Computed values

GaAlN2 in No. 123, +1.5% uniaxial deformation along [110]; GGA-PBEsol; mean atomic volume 9 Å^3/atom